LaZn₅ [P6/mmm]
functional: r²SCAN
ρλ along the worst axis: 20.0 ×10⁻¹⁶ Ω m²

Pd₄In₃Ga [P4/mmm]
functional: r²SCAN
minimum palladium–gallium bond distance d_min: 2.66 angstrom
minimum palladium–indium bond distance d_min: 2.82 angstrom

BaPd5As2 [Immm]
functional: r²SCAN
main component Vzz of the EFG tensor at Ba: 2.65 ×10²¹ V/m²
Ba quadrupolar asymmetry parameter ηQ: 0.44
unsigned quadrupole coupling constant (QCC) of Ba: 15.1 MHz
highest-frequency Ba NQR line: 7.81 MHz
main component Vzz of the EFG tensor at As: -12.6 ×10²¹ V/m²
As quadrupolar asymmetry parameter ηQ: 0.78

CaNi₅Si₃ [Cmcm]
functional: r²SCAN
main component Vzz of the EFG tensor at Ca: 0.01 ×10²¹ V/m²

Ca₂Pt₇AlSi₃ [I4̄m2]
functional: r²SCAN
ρλ along the worst axis: 104 ×10⁻¹⁶ Ω m²

CuS₂O₅ [C2/c]
functional: r²SCAN+rVV10
pressure derivative of the band gap: 0.2 meV/GPa
theoretical band gap volume deformation potential: 0.00 eV
theoretical derivative of the smallest direct gap with respect to ln V: 0.04 eV
log-log slope of magnetic moment versus volume: -0.05
modulus of hydrostatic compression: 21.1 GPa

Rb2Cu2ScS4 [C2/m]
functional: r²SCAN
CIELAB lightness: 49
a* coordinate in CIELAB color space: 3
colour coordinate b*: -7
CIELAB chroma C*: 8

PbGaTeO₆ [P3̄1c]
functional: r²SCAN
average Bader charge of Pb: 1.82 e
average Bader charge of Ga: 2.02 e
average Bader charge of Te: 3.40 e
average Bader charge of O: -1.21 e

Tl₂AgNbS₄ [Fddd]
functional: r²SCAN + SOC
SOC-corrected r2SCAN band gap: 2.02 eV

Tl4V3F10 [I4/mmm]
functional: r²SCAN+U
cell volume per atom: 15.7 A^3/atom

Tl₃PrTm₂Se₆ [C2/m]
functional: r²SCAN+rVV10 shifted to the HSE06 gap
remark: 4f levels left out
theoretical absorption edge offset above Eg: 1.07 eV
direct optical absorption onset E_onset at 10 μm⁻¹: 3.37 eV
coefficient of direct absorption for 589 nm light: 0.046 per μm
maximum theoretical PV efficiency for a 0.5-micrometer-thick absorber (direct absorption only): 5.0 %

magnesium metavanadate [Amm2]
functional: r²SCAN
theoretical min. direct gap: 2.38 eV

CaAuF6 [P-1]
functional: HSE
largest unsigned sphere-projected magnetic moment among gold sites: 0.40 μB
largest unsigned sphere-projected magnetic moment among fluorine sites: 0.21 μB

SrRh2GeP [I4mm]
functional: r²SCAN
elastic constant C11: 189 GPa
elastic constant C12: 78.4 GPa
elastic constant C13: 54.0 GPa
elastic constant C33: 64.4 GPa
elastic constant C44: 33.2 GPa
elastic constant C66: 97.0 GPa

SrCo₂GaN [Cmcm]
functional: r²SCAN
main component Vzz of the EFG tensor at Sr: -4.63 ×10²¹ V/m²
Sr quadrupolar asymmetry parameter ηQ: 0.16
unsigned quadrupole coupling constant (QCC) of Sr: 34.1 MHz
highest-frequency Sr NQR line: 5.67 MHz
main component Vzz of the EFG tensor at Co: 4.56 ×10²¹ V/m²
Co quadrupolar asymmetry parameter ηQ: 0.64

LaAgSn₂ [P4/nmm]
functional: r²SCAN
main component Vzz of the EFG tensor at La: 3.63 ×10²¹ V/m²
La quadrupolar asymmetry parameter ηQ: 0.00
unsigned quadrupole coupling constant (QCC) of La: 18.1 MHz
highest-frequency La NQR line: 3.87 MHz
main component Vzz of the EFG tensor at Ag: -1.67 ×10²¹ V/m²
Ag quadrupolar asymmetry parameter ηQ: 0.00